RbGaCr$_2$O$_8$ (C2/m, no. 12), Ba at the Rb position (Ba$_\text{Rb}$) by r²SCAN with HSE06 band edges (remark: further charges may be stable) => (+1/0) CTL above the VBM 2.57 eV, (+1/0) CTL below the CBM 1.19 eV